Task: estimate the r2SCAN+rVV10 result for Sc substituting for Al paired with an N vacancy at the 180° domain wall on (11-20) in wurtzite AlN (armchair inversion domain boundary, charge state +1, defect pair at (0.333, 0.667, 0) and (0.333, 0.667, -0.5) in the nonpolar parent cell, wall area 107 Å² per pair, wall kept planar during motion) (remark: not checked against measurements; uncorrected for its images' field, which can attract the wall).
Answer: energy barrier for the DW to step through the point defect, easy direction of motion 1.654 eV, energy barrier for the DW to step through the point defect, hard direction of motion 1.679 eV, overall barrier to wall passage through the defect, lower-barrier direction 2.217 eV and overall energy barrier for the domain wall to pass the defect, harder direction 2.471 eV

Q: What does HSE06 on r2SCAN geometries give for an O atom (bonded to 1 In and 3 Ga; 3.89 Å from the defect) at interstitial H (charge +1; as a hydroxyl; nearest metals Ga at 2.4 Å, Ga at 2.6 Å, In at 2.7 Å, Ga at 2.9 Å and Ga at 3.6 Å) in amorphous In-Ga-O with In:Ga = 1:5 (remark: such values missed their lab check; a learned potential made the glass)?
A: The nuclear quadrupole coupling constant C_Q of ¹⁷O is -2.80 MHz.

Task: estimate the r2SCAN+rVV10 on rescaled PBEsol geometries result for the (243) surface of Cu [Fm-3m] (unreconstructed, vicinal to (111)) (remark: not checked against measurements).
Answer: work function Φ 4.58 eV
In experiments on Cu (Fm-3m), the work function is 4.59 eV.

Q: What does r2SCAN+rVV10 give for wurtzite Al₀.₇₅Sc₀.₂₅N doped with Be on 12.5% of cation sites and charge-compensated by vacancies on 4.17% of the N sites (zero stress, one Al₃₀Sc₁₂Be₆N₄₆ special quasirandom structure (SQS)) (remark: this method missed its lab check)?
A: The optical dielectric constant normal to the c-axis is 4.84 and the electronic contribution-only relative permittivity ε∞,33, 3 ∥ c is 5.06.